When CeZr$_{2}$O$_{6}$ [Pca2$_{1}$] is calculated with PBEsol, the least principal strain coefficient in a field along the polar axis is 0.7 pC/N, the largest coupling of a shear thickness vibration is 0.5 %, the largest transverse coefficient e31,f of a clamped film is 0.63 C/m² and the largest harvesting figure e31,f²/ε is 1.3 GPa.

We ran PBEsol on Li$_{2}$HPO$_{4}$ [Pmn2$_{1}$] and found that its least principal strain coefficient in a field along the polar axis is -10.0 pC/N, its largest coupling of a shear thickness vibration is 18.4 %, its largest transverse coefficient e31,f of a clamped film is 0.66 C/m² and its largest harvesting figure e31,f²/ε is 7.2 GPa.

When K2W4O13 [P6] is calculated with LDA, the least principal strain coefficient in a field along the polar axis is -20.5 pC/N, the largest coupling of a shear thickness vibration is 19.3 %, the largest transverse coefficient e31,f of a clamped film is 3.36 C/m² and the largest harvesting figure e31,f²/ε is 18.8 GPa.

When NbVO$_{5}$ [P4] is calculated with r²SCAN, the least principal strain coefficient in a field along the polar axis is -3.7 pC/N, the largest piezoelectric shear coefficient is 19.5 pC/N and the largest coupling of a shear thickness vibration is 8.6 %.